Calculated properties

monoclinic HfO2 (#14), 3-fold O lattice site / PBEsol / distance from O to Hf (the nearest Hf) 2.03 Å / stretching force constant between O and Hf (the nearest Hf) 7.2 eV/Å² / distance from O to Hf (the 2nd nearest Hf) 2.04 Å / stretching force constant between O and Hf (the 2nd nearest Hf) 6.7 eV/Å² / distance from O to Hf (the 3rd nearest Hf) 2.12 Å / stretching force constant between O and Hf (the 3rd nearest Hf) 4.1 eV/Å²